hybrid DFT (HSE06) predicts that Cd2SiAs4 (#62) has a calculated least direct gap of 1.15 eV and a calculated band gap with spin-orbit coupling of 0.77 eV.
r2SCAN+rVV10 predicts that neptunium chloride (NpCl3) (#63) has a calculated least direct gap of 1.87 eV and a calculated band gap with spin-orbit coupling of 1.72 eV.
hybrid DFT (HSE06) gives ordered K1.5Na0.5US3 (#12) a calculated least direct gap of 2.42 eV.
hybrid DFT (HSE06) predicts that lithium titanium chloride (LiTiCl4) (#10) has a calculated least direct gap of 2.94 eV.
hybrid DFT (HSE06) predicts that La3NSe3 (Pnma) has a calculated least direct gap of 1.86 eV and a calculated band gap with spin-orbit coupling of 1.82 eV.
hybrid DFT (HSE06) predicts that lithium oxide (LiO2) (#14) has a calculated least direct gap of 2.19 eV.
hybrid DFT (HSE06) predicts that HgSrGeS4 (#40) has a calculated least direct gap of 2.91 eV, a calculated band gap with spin-orbit coupling of 2.88 eV and a calculated least direct gap with spin-orbit coupling of 2.88 eV.
hybrid DFT (HSE06) predicts that Fe2Sr2OSe2F2 (#139) has a calculated least direct gap of 3.09 eV.
hybrid DFT (HSE06) gives promethium scandium neptunium oxide (PmScNpO6) (#163) (remark: 4f levels left out) a calculated least direct gap of 3.93 eV.
GW (G₀W₀@r2SCAN) gives cesium lithium titanium oxide (Cs2Li2TiO4) (#2) a calculated least direct gap of 6.63 eV, a quasiparticle weight at valence top of 0.76, a quasiparticle weight at conduction bottom of 0.84, a calculated band gap with spin-orbit coupling of 6.51 eV and a calculated least direct gap with spin-orbit coupling of 6.62 eV.
hybrid DFT (HSE06) gives SnGeOF2 (#12) a calculated least direct gap of 3.87 eV, a calculated band gap with spin-orbit coupling of 3.70 eV and a calculated least direct gap with spin-orbit coupling of 3.85 eV.
hybrid DFT (HSE06) gives thallium cerium plutonium sulfide (Tl3Ce2PuS6) (#12) a calculated least direct gap of 2.71 eV.